Simulation summary

Au$_4$Y$_3$LaGe$_4$ (space group C2/m) / PET-OMAD-S (machine-learned potential) (remark: doubtful: the cell and its end members may not have kept one structure) / E$_{mix}$ (ref. LaAuGe and YAuGe, both P63/mmc): -1.584 meV atom⁻¹
SiO2 (space group Pnnm), Al substituting for Si, 1 in 16 / PBE0 / calculated largest gap near E$_F$: 5.356 eV / calculated E$_{gap}$ (HOMO-LUMO): 2.562 eV / net spin magnetization integrated over the cell: 1 Bohr magnetons / maximum local spin moment: 0.405 Bohr magnetons [observed: undoped SiO2 (α-quartz, P3121): band gap 8.9 eV]
NbW4S5Se5, Bi substituting for Se (site 1 of 5) in a sheet, 1 in 10 / r2SCAN (remark: doubtful) / workfunction: 5.2 eV
La$_3$MgBa$_3$Se$_8$ (space group R$\bar{3}$m), neutral V$_{Se}$ (5-fold site), 30-atom cell / r2SCAN / average outward displacement of the defect's nearest neighbors: 0.086 Å / maximum change in position of a host atom: 0.205 Å
ordered FeGa$_{0.5}$Al$_{0.5}$ (space group Pm$\bar{3}$m), neutral V$_{Al}$ (site 2 of 2), 32-atom cell / PBEsol (remark: doubtful) / net spin magnetization integrated over the cell: 12.04 Bohr magnetons
In$_3$Zn$_8$Ca$_3$ (space group C2/m), Ga$_{In}$ (8-fold site), 1 in 6 / r2SCAN+D3(BJ) / density of states within about 0.4 eV of the Fermi energy: 0.346 states/eV per atom
Au4Cu4Ge (space group I4/mmm) / HSE06 / density of states within about 0.4 eV of the Fermi energy: 0.232 states/eV per atom
Ga$_3$CoZr$_2$, film, in (10$\bar{1}$0) orientation,, about 9 Å thick (on the ordered crystal's own axes), with Si for the outermost Ga / HSE06 / calculated energy gap: 0.0 eV
Na$_3$H$_2$I, film, in (100) orientation,, about 9 Å thick (on the ordered crystal's own axes), with Ag for the outermost Na / HSE06 / ionization potential: 5.9 eV
MnP-type PdSi, Zn$_{Pd}$, 1 in 16 / PBEsol / density of states within about 0.4 eV of the Fermi energy: 0.298 states/eV per atom
ScSb3Se4Te2 (space group Cm), sheet, 1 layer / rev-vdW-DF2 (remark: doubtful) / EA: 5.0 eV
ZrHfC (space group P3m1) / r2SCAN / density of states within about 0.2 eV of the Fermi energy: 0.608 states/eV per atom / average band velocity magnitude at E$_F$: 3.407 10⁵ m/s
NiVGe (001) surface (space group P2$_1$/m), 20.1 Å film / r2SCAN+rVV10 / calculated energy gap: 0.0 eV
AuRhNb (110) surface (space group I4mm), 7.1 Å film / r2SCAN+SOC / γ$_{surf}$: 1.6 J/m2
Y2Rh3Si (space group P63/mmc) / r2SCAN / density of states within about 0.4 eV of the Fermi energy: 0.494 states/eV per atom
AlInSbAs (11$\bar{2}$0) surface (space group P3m1), 8.6 Å film / HSE06 / γ$_{surf}$: 0.5 J/m2
Au$_2$PtMg$_3$ (space group P4/mmm) / PBEsol / heat of formation: -0.7 eV per atom
Ga$_3$Tl$_6$ZrHf$_2$ (space group Fmmm) / r2SCAN / density of states within about 0.4 eV of the Fermi energy: 0.350 states/eV per atom / highest zone-center phonon frequency of the computed cell: 170.2 1/cm / E$_{mix}$ (ref. ZrTl$_2$Ga and HfTl$_2$Ga, both I4/mmm): -0.556 meV atom⁻¹
Mo$_3$Ta$_2$ (space group P4/mmm) / LDA / density of states within about 0.2 eV of the Fermi energy: 0.552 states/eV per atom
Ag4Sn (space group I4/m), (101) surface, 10.6 Å film / r2SCAN / density of states within about 0.2 eV of the Fermi energy: 0.275 states/eV per atom
CdCsAs (100) surface (space group P4/nmm), 6.9 Å film / r2SCAN+rVV10 / EA: 2.5 eV
Zr$_2$ScN$_3$, film, in (10$\bar{1}$0) orientation,, about 11 Å thick ({211} on the underlying cubic axes) / LDA / workfunction: 4.2 eV
InTi$_2$N (11$\bar{2}$0) surface (space group R$\bar{3}$m), 4.6 Å film / LDA (remark: doubtful: it includes the strain energy of another functional's geometry) / γ$_{surf}$: 2.2 J/m2
ZnCu$_2$SiSe$_3$Te (space group Cm), Mg$_{Cu}$, 1 in 8 / PBEsol (remark: doubtful) / substitution energy E$_{sub}$: -0.8 eV